Calculated properties

HSE06 run on La2 S5 Sb1 in Pbam finished: computed electronic band gap = 0.00 eV
r2SCAN run on Li1 N1 Pa1 Se1 in R-3m finished: magnitude of the N quadrupole coupling constant = 0.262 MHz, N NQR frequency ν_NQR (highest line) = 0.197 MHz, EFG tensor eigenvalue Vzz for Se = 4.38 ×10²¹ V/m², EFG asymmetry parameter η at the Se site = 0.00
HSE06 run on As4 Ni3 Pd1 Y2 in P-4m2 finished: computed electronic band gap = 0.00 eV
r2SCAN run on Ag1 Cu4 Mg1 in F-43m finished: CIELAB lightness L* = 87, a* = 4, CIELAB b* = 10, C* (CIELAB color) = 10
r²SCAN+rVV10 run on C8H12O2 in P21/c finished: electron effective mass m* = 0.90 mₑ
r2SCAN run on Hf3CuC in Cmcm finished: free-carrier plasma frequency = 2.86 eV, root-mean-square Fermi velocity = 3.70 ×10⁵ m/s, figure of merit ρ0λ = 23.1 ×10⁻¹⁶ Ω m², smallest intraband plasma frequency = 2.41 eV, highest plasma frequency ωp in any direction = 3.53 eV, ρλ product along the best axis = 16.0 ×10⁻¹⁶ Ω m²
r2SCAN run on La4 Pd1 Rh3 in Pmm2 finished: La 5d electron count per atom (filled states) = 2.1, centroid of the occupied La 5d PDOS (EF = 0) = -2.23 eV, La 4f electron count per atom (filled states) = 0.2, centroid of the occupied La 4f PDOS (EF = 0) = -1.92 eV, Rh 4d electron count per atom (filled states) = 8.4, centroid of the occupied Rh 4d PDOS (EF = 0) = -2.20 eV
r²SCAN+U shifted to the HSE06 gap run on Cs2 I6 U1 in Fm-3m finished: coefficient of direct absorption for 589 nm light = 0.00 per μm, ideal PCE at 0.5 μm absorber thickness (direct transitions only) = 9.4 %
r2SCAN run on ordered Sr0.5Ca0.5Ga in Cmcm finished: Sr-4d N(EF) per eV per Sr atom = 0.74, Ca-3d N(EF) per eV per Ca atom = 0.60, Ga-4s N(EF) per eV per Ga atom = 0.027, Ga-4p N(EF) per eV per Ga atom = 1.06
r2SCAN run on Y4Ru3Ag in P4/mmm finished: CIELAB lightness L* = 76, a* = 4, CIELAB b* = 6, C* (CIELAB color) = 7
r2SCAN run on Al2 Si4 Sr3 in C2/m finished: DOS at EF = 0.048 per eV per atom
r²SCAN+rVV10 shifted to the HSE06 gap run on Br3 K2 Rb1 in P-3m1 finished: threshold energy for direct absorption of 1 per micrometer = 5.62 eV, computed onset energy in excess of the band gap Eg = 0.01 eV, threshold energy for direct absorption of 10 per micrometer = 6.43 eV, coefficient of direct absorption for 589 nm light = 0.00 per μm, ideal PCE at 0.5 μm absorber thickness (direct transitions only) = 0.0 %